At the PET-OMat-S (machine-learned potential) level, La3Fe2Co6Ni [R-3m, No. 166] shows a lowest optical phonon at the zone centre (negative if imaginary) of 52.70 cm⁻¹.
At the PET-OMat-S (machine-learned potential) level, MoTe2F [R-3m, No. 166] shows a lowest optical phonon at the zone centre (negative if imaginary) of -107.6 cm⁻¹.
According to MACE-MPA-0 (machine-learned potential), Ba2GeO2S2 [P2_1/m, No. 11] has a lowest optical phonon at the zone centre (negative if imaginary) of 38.14 cm⁻¹.
At the DFT (PBEsol) level, cadmium carbodiimide [I-42d, No. 122] shows a lowest optical phonon at the zone centre (negative if imaginary) of 28.66 cm⁻¹, a mean electronic relative permittivity of 3.479, a long-wavelength refractive index (mean over directions) of 1.865 and a birefringence (extraordinary less ordinary index) of 0.413.
According to DFT (PBEsol), UPt4Ag [F-43m] has a lowest optical phonon at the zone centre (negative if imaginary) of 33.00 cm⁻¹.
According to PET-OMat-S (machine-learned potential), ScCoAlGa [Cmc21] has a lowest optical phonon at the zone centre (negative if imaginary) of 125.2 cm⁻¹.
According to rVV10, CH8N4O4Se [P-1, No. 2] has a lowest optical phonon at the zone centre (negative if imaginary) of 48.28 cm⁻¹.
According to HSE06 hybrid DFT, LaAuIn5 [P4/mmm] has a lowest optical phonon at the zone centre (negative if imaginary) of 56.09 cm⁻¹.
At the SevenNet-0 (machine-learned potential) level, Pb3In2O5Se [P4/mmm, No. 123] shows a lowest optical phonon at the zone centre (negative if imaginary) of -155.6 cm⁻¹.
According to r2SCAN meta-GGA, plutonium [Fddd, No. 70] (+3.6% biaxial strain in the (010) plane) (remark: doubtful) has a lowest optical phonon at the zone centre (negative if imaginary) of 114.5 cm⁻¹.
At the SevenNet-l3i5 (machine-learned potential) level, NbSnAs [P4/nmm, No. 129] shows a lowest optical phonon at the zone centre (negative if imaginary) of 65.98 cm⁻¹.
According to MACE-MPA-0 (machine-learned potential), Re4Fe7RhSi4 [P-43m, No. 215] has a lowest optical phonon at the zone centre (negative if imaginary) of -79.41 cm⁻¹.
At the PET-OMat-S (machine-learned potential) level, Hf2NiRh [P4/mmm] shows a lowest optical phonon at the zone centre (negative if imaginary) of 75.51 cm⁻¹.
According to SG4, BaIn2 [P6/mmm] has a lowest optical phonon at the zone centre (negative if imaginary) of 36.72 cm⁻¹.
According to MACE-MPA-0 (machine-learned potential), Pd5PbGe [P4/mmm, No. 123] has a lowest optical phonon at the zone centre (negative if imaginary) of 67.46 cm⁻¹.
According to rev-vdW-DF2, MgSc2S4 [R-3m] has a lowest optical phonon at the zone centre (negative if imaginary) of 42.65 cm⁻¹.